Within a hydrogen-like model (on r²SCAN+rVV10's band mass), the point defect F_i in wurtzite indium(III) arsenide (remark: a hydrogen-like estimate) is found to have an acceptor energy level E_A measured from the top of the valence band of 0.04 eV and a deepest defect level measured from the nearest band edge of 0.04 eV.